Calculated properties

crystal  space group  case  theory  ΔE_PBE vs. competing-phase mixture [meV/atom]
monoclinic Zn(OH)2·2H2O  #5  compare: mixture  PBE against the same mixture  27
monoclinic ordered Cs0.5Rb0.5Au  #15  compare: mixture  PBE against the same mixture  27
trigonal Ta2CN2  #164  compare: mixture  PBE against the same mixture  316
BaSrTh2O6  P21/m  compare: mixture  PBE against the same mixture  35
tetragonal PaNi2B2C  #139  compare: mixture  PBE against the same mixture  -12
Mg(ClO4)2  I-4m2  compare: mixture  PBE against the same mixture  199
K3Au4  R-3m  compare: mixture  PBE against the same mixture  19
monoclinic Rb2Sc2SnSe5  #11  compare: mixture  PBE against the same mixture  7
tetragonal KOH·2H2O  #99  compare: mixture  PBE against the same mixture  5
Mn5Si3-type Zr5Si3  -  compare: mixture  PBE against the same mixture  24
Ra2SrMoO6  I4/m  compare: mixture  PBE against the same mixture  -47
tetragonal MnCuAs  -  compare: mixture  PBE against the same mixture  90
LaIrAs  I41md  compare: mixture  PBE against the same mixture  26
rhombohedral BePO3F  #146  compare: mixture  PBE against the same mixture  13
cubic CaPb3Se4  #221  compare: mixture  PBE against the same mixture  10
LiCaRhCl6  P-31c  compare: mixture  PBE against the same mixture  49
RbNdBeO3  P63/mmc  compare: mixture  PBE against the same mixture  70
hexagonal WNiP  #189  compare: mixture  PBE against the same mixture  33
hexagonal PdCuSn  #194  compare: mixture  PBE against the same mixture  146
orthorhombic LiO2  -  compare: mixture  PBE against the same mixture  29
tetragonal ordered Sr0.5Ca0.5F2  #123  compare: mixture  PBE against the same mixture  14
monoclinic ordered Ba0.5Ca0.5Cl2  #15  compare: mixture  PBE against the same mixture  -10
orthorhombic RbMnFeS3  #20  compare: mixture  PBE against the same mixture  -39
trigonal LaOsI  #164  compare: mixture  PBE against the same mixture  38
BiZnO2Cl  P4mm  compare: mixture  PBE against the same mixture  18